First-principles data

Co2Ag3Al2 [C2/m]; r2SCAN; formation energy: 0.05 eV atom⁻¹
Fe2Co3Ge [P-3m1]; MS1 (remark: doubtful: it includes the strain energy of another functional's geometry); formation energy: -0.34 eV atom⁻¹
RaIrPtO6 [P-31m]; GAM; formation energy: -0.86 eV atom⁻¹
C3H5AuFAs [P21/m]; rVV10; formation energy: -0.01 eV atom⁻¹
Rb3TaSeTe3 [R3m]; rSCAN (remark: doubtful: it includes the strain energy of another functional's geometry); formation energy: -1.05 eV atom⁻¹
BaPdS3 [P63/mmc]; r2SCAN; formation energy: -1.12 eV atom⁻¹
CaMn2NbO6 [P1]; r2SCAN; formation energy: -2.63 eV atom⁻¹
NbIr2Ni [Cmcm]; r2SCAN (remark: doubtful: it includes the strain energy of another functional's geometry); formation energy: -0.52 eV atom⁻¹
Zr4NiGa [P4/mcc]; r2SCAN; formation energy: -0.40 eV atom⁻¹
Ba2CdSb2 [Cmc21]; r2SCAN; formation energy: -1.08 eV atom⁻¹
CAtN [R3m]; r2SCAN+D3(BJ)+SOC; formation energy: 0.57 eV atom⁻¹
CsRb2I3Br6 [C2/m]; PET-OMAD-S (machine-learned potential); formation energy: -1.10 eV atom⁻¹
W2Mo2CrC5 [Cm]; PET-OMat-S (machine-learned potential); formation energy: -0.14 eV atom⁻¹
NaLi2AcBi2 [P-3m1]; SCAN; formation energy: -0.80 eV atom⁻¹
KCuIn2Se4 [I-42m]; PBEsol; formation energy: -0.51 eV atom⁻¹
RuIrNi2Cu8 [I4/mmm]; MACE-MPA-0 (machine-learned potential); formation energy: 0.11 eV atom⁻¹
ordered PbSe0.8Te0.2 [P-3m1]; PBEsol; formation energy: -0.36 eV atom⁻¹
Ga4In3N7 [R3m]; r2SCAN; formation energy: 0.00 eV atom⁻¹
Ru2NiCu5 [C2/m]; PET-OMat-S (machine-learned potential); formation energy: 0.23 eV atom⁻¹
InAl4N2As3 [I-4m2]; MS-PBEl; formation energy: -0.41 eV atom⁻¹
ordered In0.5Ga0.5As [P3m1]; r2SCAN; formation energy: -0.38 eV atom⁻¹
Ni2TiO4 [Fd-3m]; optB88-vdW (remark: doubtful: it includes the strain energy of another functional's geometry); formation energy: -1.99 eV atom⁻¹
HfZrTiPtS8 [P2/m]; optB88-vdW (remark: doubtful: it includes the strain energy of another functional's geometry); formation energy: -1.44 eV atom⁻¹
Rb2BaPb2Te4 [C2/m]; AM05 (remark: doubtful: it includes the strain energy of another functional's geometry); formation energy: -0.95 eV atom⁻¹
Ba2PbGeO6 [P4/mmm]; LDA; formation energy: -2.25 eV atom⁻¹
SrAu4Sn [F-43m]; HSE06 (remark: doubtful: it includes the strain energy of another functional's geometry); formation energy: -0.39 eV atom⁻¹
BaK2GeSSe3 [P1]; BEEF-vdW (remark: doubtful: it includes the strain energy of another functional's geometry); formation energy: -1.21 eV atom⁻¹
PtSbSe [P3m1]; PBEsol; formation energy: -0.38 eV atom⁻¹
NiPtAgCuTi4 [Pmm2]; SOGGA; formation energy: -0.23 eV atom⁻¹
Ba2SnGeO6 [P4/mmm]; SevenNet-l3i5 (machine-learned potential); formation energy: -2.13 eV atom⁻¹
In4AlN3As2 [Cm]; HSE06; formation energy: -0.12 eV atom⁻¹
LiScPdNi [F-43m]; PET-OMat-S (machine-learned potential); formation energy: -0.46 eV atom⁻¹